Computed values

| Crystal | System | Method | Remark | Result |
|---|---|---|---|---|
| gallium nitride | N-on-Ga antisite defect, net spin 1 μB at charge +1 and 0 μB at charge 0 | DD-r2SCAN + one-dimensional multiphonon theory with HSE06 coupling | other routes probably dominate; depends on where the coupling is taken; such values missed their lab check badly, and real capture can be far faster | electron capture cross section by direct multiphonon emission at room temperature for the defect in charge state +1 6.1e-20 cm² |
| β-silicon nitride | H-C pair (H$_\text{i}$–C$_\text{Si}$), net spin 1 μB at charge -2 and 0 μB at charge -3, in a metastable form at charge -3 | DD-r2SCAN + one-dimensional multiphonon theory with HSE06 coupling | it has rearranged away from the named sites; one charge is never the lowest (negative U); from an extrapolated curve; other routes probably dominate; depends on where the coupling is taken; such values missed their lab check badly, and real capture can be far faster | hole capture cross-section σ$_{p}$ at room temperature via direct multiphonon emission, defect charge q = -3 before capture 6e-23 cm² |
| monoclinic hafnium oxide | H-H pair (H$_\text{i}$–H$_\text{i}$), net spin 1 μB at charge -1 and 0 μB at charge -2, in a metastable form at charge -2 | DD-r2SCAN + one-dimensional multiphonon theory with HSE06 coupling | one charge is never the lowest (negative U); the pair isn't bound at some charges; one vibration describes it poorly; such values missed their lab check badly, and real capture can be far faster | electron capture cross section by direct multiphonon emission at room temperature for the defect in charge state -1 1.1e-15 cm² |
| silicon | H-Zn pair (H$_\text{i}$–Zn$_\text{Si}$), net spin 1 μB at charge 0 and 0 μB at charge -1 | HSE06 + one-dimensional multiphonon theory | from an extrapolated curve; near or past the s-wave limit, so it only shows fast capture; such values missed their lab check badly, and real capture can be far faster | hole capture cross-section σ$_{p}$ at room temperature via direct multiphonon emission, defect charge q = -1 before capture 1.3e-13 cm²; hole capture cross-section σ$_{p}$ at 150 K via direct multiphonon emission, defect charge q = -1 before capture 1.5e-13 cm²; hole capture cross-section σ$_{p}$ at 450 K via direct multiphonon emission, defect charge q = -1 before capture 1.3e-13 cm²; hole trapping coefficient at room temperature via direct multiphonon emission, trap charge state -1 prior to capture 2.1e-06 cm³/s; E$_{a}$(σ$_{p}$) near 300 K, q = -1 before capture 0.00 eV |
| 4H-silicon carbide | native Si interstitial, net spin 1 μB at charge -1 and 0 μB at charge -2 | HSE06 + one-dimensional multiphonon theory | one charge is never the lowest (negative U); the carrier changes its orbital on the way; such values missed their lab check badly, and real capture can be far faster | electron capture cross section by direct multiphonon emission at room temperature for the defect in charge state -1 3.3e-17 cm²; electron capture cross section by direct multiphonon emission at 150 K for the defect in charge state -1 9.9e-18 cm²; electron capture cross section by direct multiphonon emission at 450 K for the defect in charge state -1 5.5e-17 cm²; direct multiphonon electron capture coefficient at room temperature for the defect in charge state -1 6.6e-10 cm³/s; apparent activation energy for thermally activated electron capture, from σ$_{n}$(T) near 300 K, capture at charge -1 0.04 eV |